## VPt (P4/mmm)
DFT-HSE06 results
DOS within ~0.2 eV of E_F: 0.419 states/eV per atom
Fermi-surface average of v_F: 7.032 10⁵ m/s

## Ta3Nb2Rh (P4/mmm)
DFT-HSE06 results
DOS within ~0.2 eV of E_F: 0.703 states/eV per atom

## InGaSbP (P4/nmm)
GAM results
remark: doubtful
DOS within ~0.2 eV of E_F: 0.424 states/eV per atom

## SrAgIn (Imm2), -2.25% biaxial strain in the (001) plane
DFT-PBEsol results
DOS within ~0.2 eV of E_F: 0.619 states/eV per atom
strain energy: 6.135 meV per atom
average in-plane stress (σ_xx + σ_yy)/2 (tensile > 0): -1.531 GPa

## LaRu2Si2B (P4/mmm)
DFT-PBEsol results
DOS within ~0.2 eV of E_F: 0.423 states/eV per atom
G_Hill: 114.2 GPa
Young's modulus E in the Hill approximation: 282.3 GPa
elastic constant C11: 392.4 GPa
elastic constant C12: 123.8 GPa
elastic constant C13: 68.90 GPa

## FeNiP (P-62m)
DFT (LDA) results
DOS within ~0.2 eV of E_F: 0.714 states/eV per atom
spin polarisation near the Fermi level: -66.43 %
largest atomic spin magnetic moment: 1.296 μB

## AgAuCuZn (Pmmm)
DFT (LDA) results
DOS within ~0.2 eV of E_F: 0.267 states/eV per atom
Fermi-surface average of v_F: 11.20 10⁵ m/s

## ZrNbSb (I4/mmm), -2% biaxial strain in the (100) plane
DFT (LDA) results
DOS within ~0.2 eV of E_F: 0.557 states/eV per atom

## Mn3Ir (Pm-3m)
r2SCAN+SOC results
DOS within ~0.2 eV of E_F: 0.903 states/eV per atom
largest atomic spin magnetic moment: 3.940 μB
highest atom-resolved orbital moment m_L in absolute value: 0.031 μB
experimental value: ordered moment 2.6 μB (L12 (AuCu3 type), for Mn)

## ordered Hf0.5Ti0.5Te2 (P2/m), at 1.5 GPa
HSE06+D3(BJ) results
DOS within ~0.2 eV of E_F: 0.237 states/eV per atom

## MgNiP (P63/mmc)
SCAN results
DOS within ~0.2 eV of E_F: 0.505 states/eV per atom

## LaRu2BGe2 (P4/mmm)
AM05 results
remark: doubtful: the average over energy may be far from the value at the Fermi level itself, and can even change the other way
DOS within ~0.2 eV of E_F: 0.484 states/eV per atom

## Hf2C (P-31m), on the lattice of Nb2C
SOGGA11 results
DOS within ~0.2 eV of E_F: 0.843 states/eV per atom

## LaGaGe (P6/mmm)
mBEEF results
DOS within ~0.2 eV of E_F: 0.303 states/eV per atom

## Zr2CrMn2Fe (C2/m)
rVV10 results
remark: doubtful
DOS within ~0.2 eV of E_F: 0.893 states/eV per atom
spin polarisation near the Fermi level: 11.37 %
largest atomic spin magnetic moment: 1.823 μB

## V5W3 (Cmmm)
MS-PBEl results
DOS within ~0.2 eV of E_F: 1.126 states/eV per atom

## MAX-phase V2GaC
BLYP results
DOS within ~0.2 eV of E_F: 0.596 states/eV per atom

## tungsten diarsenide (C2/m), +3% uniaxial strain along [010]
DFT (LDA) results
DOS within ~0.2 eV of E_F: 0.441 states/eV per atom

## La2NiZn (Fm-3m), on the lattice of Y2NiZn
DFT-PBEsol results
DOS within ~0.2 eV of E_F: 0.924 states/eV per atom
Fermi-surface average of v_F: 3.898 10⁵ m/s
largest atomic spin magnetic moment: 0.000 μB
isotropically averaged Drude plasma energy: 5.692 eV
product of resistivity and electron mean free path, averaged over directions: 8.098 10⁻¹⁶ Ω m²

## Ag2Ni3In (R-3m)
WC results
DOS within ~0.2 eV of E_F: 0.821 states/eV per atom

## MoCu3 (Pmmn), on the lattice of MoNi3
optPBE-vdW results
DOS within ~0.2 eV of E_F: 0.885 states/eV per atom

## LaSrMg4 (F-43m)
DFT (LDA) results
DOS within ~0.2 eV of E_F: 0.745 states/eV per atom

## Ca2Rh2Ag (Immm)
DFT-HSE06 results
DOS within ~0.2 eV of E_F: 0.313 states/eV per atom

## LiCu6In (P-6m2)
DFT-PBEsol results
DOS within ~0.2 eV of E_F: 0.232 states/eV per atom
G_Hill: 44.36 GPa
Young's modulus E in the Hill approximation: 118.3 GPa
elastic constant C11: 179.4 GPa
elastic constant C12: 102.5 GPa
elastic constant C13: 67.95 GPa

## RuN2 (Pnnm), at 3 GPa
DFT-HSE06 results
DOS within ~0.2 eV of E_F: 0.231 states/eV per atom

## SbGa3P2As2 (P3m1), at 4 GPa
DFT-r2SCAN results
DOS within ~0.2 eV of E_F: 0.247 states/eV per atom

## Pt2AuZn3 (P4/mmm)
DFT-HSE06 results
DOS within ~0.2 eV of E_F: 0.197 states/eV per atom

## W4GaC2As (P-6m2)
DFT-PBEsol results
DOS within ~0.2 eV of E_F: 0.534 states/eV per atom

## Cu2Ga2S3Se (R3m)
r2SCAN+D3(BJ) results
DOS within ~0.2 eV of E_F: 0.541 states/eV per atom

## Ti2TaAl3 (Cmmm)
N12 results
DOS within ~0.2 eV of E_F: 0.675 states/eV per atom

## TiCoAl (I4mm)
DFT-PBEsol results
DOS within ~0.2 eV of E_F: 0.935 states/eV per atom
Fermi-surface average of v_F: 2.283 10⁵ m/s
G_Hill: 75.19 GPa
Young's modulus E in the Hill approximation: 194.2 GPa
elastic constant C11: 259.8 GPa
elastic constant C12: 87.12 GPa

## Rh2CuAl (P4/mmm)
MS2 results
DOS within ~0.2 eV of E_F: 0.937 states/eV per atom
Fermi-surface average of v_F: 2.973 10⁵ m/s